AgLaRu2Ge2 (space group P4mm) by DFT-PBEsol => bulk modulus 111 GPa
Ca2FeO2F2 (space group I4/mmm, No. 139) by DFT-PBEsol (remark: doubtful) => bulk modulus 96 GPa
K2CdSiS4 (space group I-42m, No. 121) by BEEF-vdW => bulk modulus 25 GPa
BaPdPbSi2 (space group I4mm, No. 107) by SevenNet-l3i5 (machine-learned potential) => bulk modulus 58 GPa
Ti2WSi2 (space group P4/mbm, No. 127) by DFT-HSE06 => bulk modulus 200 GPa
Hf2Cr3Mn (space group R-3m, No. 166) by PET-OMat-S (machine-learned potential) => bulk modulus 186 GPa
Y2Cu2Te (space group P-6m2, No. 187) by DFT-PBEsol => bulk modulus 78 GPa
Ba2SrSnO (space group P4/mmm, No. 123) by PET-OMAD-S (machine-learned potential) => bulk modulus 42 GPa
SrPd2Ga3 (space group P6/mmm) by DFT-PBEsol => bulk modulus 96 GPa
ordered FrKBr0.5Cl1.5 (space group Pm, No. 6) by DFT-PBEsol => bulk modulus 15 GPa
Ti2TaAl5 (space group Pmm2, No. 25) by DFT-PBEsol => bulk modulus 126 GPa
NbAl (space group P-6m2) by PET-OMAD-S (machine-learned potential) => bulk modulus 140 GPa